First-principles data

* Pd8AuIn2(110) surface (C2/m, #12), film 7.7 angstroms in thickness: DFT (PBEsol) work function 4.72 eV
* CoPtSe4, two-dimensional (2D) nanosheet: N12 work function 5.18 eV